{"formula": "UAu2Al2", "sg": "P4/nmm", "xc": "r2SCAN", "unsigned on-site spin magnetic moment (U, w/ SOC) [μB]": 2.48}
{"formula": "Ti4NiBi2", "sg": "I4/mcm", "xc": "r2SCAN", "unsigned on-site spin magnetic moment (Ti, w/ SOC) [μB]": 0.50}
{"formula": "LiTl4Np3Te8", "sg": "R-3m", "xc": "r2SCAN+rVV10", "unsigned on-site spin magnetic moment (Np, w/ SOC) [μB]": 3.41, "spin contribution to the total magnetic moment with SOC [μB per formula unit]": 9.81}
{"formula": "Li4SrYb2P4", "sg": "Immm", "xc": "r2SCAN", "unsigned on-site spin magnetic moment (Yb, w/ SOC) [μB]": 0.10, "spin contribution to the total magnetic moment with SOC [μB per formula unit]": 0.20}
{"formula": "Ti2Fe2Pt2GaAl", "sg": "P-4m2", "xc": "r2SCAN", "unsigned on-site spin magnetic moment (Fe, w/ SOC) [μB]": 2.12}
{"formula": "sillenite Bi12CoO20", "xc": "r2SCAN+U", "unsigned on-site spin magnetic moment (Co, w/ SOC) [μB]": 2.97, "spin contribution to the total magnetic moment with SOC [μB per formula unit]": 4.99}
{"formula": "Ti2CrIr", "sg": "P4/mmm", "xc": "r2SCAN", "unsigned on-site spin magnetic moment (Ti, w/ SOC) [μB]": 0.32, "unsigned on-site spin magnetic moment (Cr, w/ SOC) [μB]": 1.56, "spin contribution to the total magnetic moment with SOC [μB per formula unit]": 0.85}
{"formula": "HgCrNpO6", "sg": "C2/c", "xc": "r2SCAN", "unsigned on-site spin magnetic moment (Cr, w/ SOC) [μB]": 1.62, "unsigned on-site spin magnetic moment (Np, w/ SOC) [μB]": 0.95, "spin contribution to the total magnetic moment with SOC [μB per formula unit]": 2.93}
{"formula": "Li3Mn2PuSe6", "sg": "C2/m", "xc": "r2SCAN", "unsigned on-site spin magnetic moment (Mn, w/ SOC) [μB]": 4.17, "unsigned on-site spin magnetic moment (Pu, w/ SOC) [μB]": 4.16, "spin contribution to the total magnetic moment with SOC [μB per formula unit]": 12.86}
{"formula": "CsIn2PuCl6", "sg": "C2", "xc": "r2SCAN+U", "unsigned on-site spin magnetic moment (Pu, w/ SOC) [μB]": 4.55, "spin contribution to the total magnetic moment with SOC [μB per formula unit]": 4.85}
{"formula": "Ag2NpO2(PO4)2", "sg": "C2/m", "xc": "r2SCAN", "unsigned on-site spin magnetic moment (Ag, w/ SOC) [μB]": 0.48, "unsigned on-site spin magnetic moment (Np, w/ SOC) [μB]": 0.73, "spin contribution to the total magnetic moment with SOC [μB per formula unit]": 1.06}
{"formula": "Hf4Cr2In5", "sg": "P2/m", "xc": "r2SCAN", "unsigned on-site spin magnetic moment (Cr, w/ SOC) [μB]": 2.67, "spin contribution to the total magnetic moment with SOC [μB per formula unit]": 4.85}
{"formula": "Cu2NpO4", "sg": "C2/m", "xc": "r2SCAN", "unsigned on-site spin magnetic moment (Np, w/ SOC) [μB]": 1.10, "spin contribution to the total magnetic moment with SOC [μB per formula unit]": 0.92}
{"formula": "Ra2MnPuO6", "sg": "Fm-3m", "xc": "r2SCAN+U", "unsigned on-site spin magnetic moment (Mn, w/ SOC) [μB]": 2.86, "unsigned on-site spin magnetic moment (Pu, w/ SOC) [μB]": 3.26}
{"formula": "PuPdPt2", "sg": "P4/mmm", "xc": "r2SCAN", "unsigned on-site spin magnetic moment (Pu, w/ SOC) [μB]": 4.07}
{"formula": "Sr2HfRuO6", "sg": "I4/m", "xc": "r2SCAN", "unsigned on-site spin magnetic moment (Ru, w/ SOC) [μB]": 1.13, "spin contribution to the total magnetic moment with SOC [μB per formula unit]": 1.99}
{"formula": "Hf2CoRh", "sg": "P4/mmm", "xc": "r2SCAN", "unsigned on-site spin magnetic moment (Co, w/ SOC) [μB]": 1.57}
{"formula": "Fr2KAuF6", "sg": "Fm-3m", "xc": "r2SCAN", "unsigned on-site spin magnetic moment (Au, w/ SOC) [μB]": 1.00}
{"formula": "K4Ce3PaS8", "sg": "R-3m", "xc": "r2SCAN+rVV10", "unsigned on-site spin magnetic moment (Ce, w/ SOC) [μB]": 1.05, "unsigned on-site spin magnetic moment (Pa, w/ SOC) [μB]": 1.03, "spin contribution to the total magnetic moment with SOC [μB per formula unit]": 4.83}
{"formula": "TiICl2", "sg": "Amm2", "xc": "r2SCAN+U+rVV10", "unsigned on-site spin magnetic moment (Ti, w/ SOC) [μB]": 0.76}
{"formula": "CuCrSbO6", "sg": "P4_2nm", "xc": "r2SCAN+U", "unsigned on-site spin magnetic moment (Cu, w/ SOC) [μB]": 1.03, "unsigned on-site spin magnetic moment (Cr, w/ SOC) [μB]": 1.68, "unsigned on-site spin magnetic moment (O, w/ SOC) [μB]": 0.17}
{"formula": "Y2NiPtO6", "sg": "P2_1/c", "xc": "r2SCAN+U", "unsigned on-site spin magnetic moment (Ni, w/ SOC) [μB]": 1.66, "spin contribution to the total magnetic moment with SOC [μB per formula unit]": 1.99}
{"formula": "FeCoIr2", "sg": "P4/mmm", "xc": "r2SCAN", "unsigned on-site spin magnetic moment (Fe, w/ SOC) [μB]": 3.18, "unsigned on-site spin magnetic moment (Co, w/ SOC) [μB]": 2.04}
{"formula": "Cm2Rh3Cu", "sg": "R-3m", "xc": "r2SCAN", "magnitude of the Cm spin magnetic moment with spin-orbit coupling [μB]": 6.60}